With r²SCAN, we obtain for Hf3N6W in Pcca a ρ of 10.92 g cm⁻³, an energy relative to competing phases of 21 meV atom⁻¹ and an E_coh per atom of 7.04 eV atom⁻¹. Calculations on the (20-21) surface of BaTcO3 in P63/mmc with r²SCAN yield an E_surf of 1.19 J/m^2.